Computed values

- hexagonal CoAg (P-6m2), -3.6% uniaxial strain along [11-20], other dimensions held: SevenNet-0 (machine-learned potential) energy difference ΔE with respect to the unstrained lattice 15.61 meV atom⁻¹, σ_uniaxial (tensile > 0) -10.42 GPa
- trigonal Hf2Zr3NbN6 (P3m1), +1.2% shear strain between [1-100] and [0001]: PET-OMat-S (machine-learned potential) energy difference ΔE with respect to the unstrained lattice 0.579 meV atom⁻¹, shear stress σ_s 1.330 GPa
- monoclinic W3GeSi5 (Cm), -1% biaxial strain in the (010) plane: PET-OMat-S (machine-learned potential) energy difference ΔE with respect to the unstrained lattice 4.441 meV atom⁻¹, direction-averaged in-plane stress σ_ip (positive for tension) -5.323 GPa
- CsCl-type nickel monoaluminide, -0.5% biaxial strain in the (001) plane: MACE-MPA-0 (machine-learned potential) energy difference ΔE with respect to the unstrained lattice 0.286 meV atom⁻¹, direction-averaged in-plane stress σ_ip (positive for tension) -0.752 GPa